Computed values

Q: What does r2SCAN on r2SCAN+rVV10 geometries give for a surface Ru atom (bonded to H and 9 Ru, and to C of the adsorbate; level with the adsorbate-free surface's top heavy atom; one of 2 alike) beside the adsorbed product of the step ZnEt2 → ZnEt* + Et* on clean Ru(0001) (adsorption density 0.99 nm⁻²) (remark: the product may have lower forms)?
A: The Bader charge of Ru (ground state) is 0.05 e and the Bader charge of Ru (with the core hole, counting its charge) is -0.23 e.